First-principles data

When Ni23B6 (nickel boride) (Fm-3m) is calculated with optB88-vdW//rev-vdW-DF2 (remark: not checked against measurements), the harmonic free energy of formation at 200 °C is -0.183 eV/atom, the harmonic free energy of formation at 300 °C is -0.185 eV/atom and the harmonic free energy of formation at 400 °C is -0.187 eV/atom.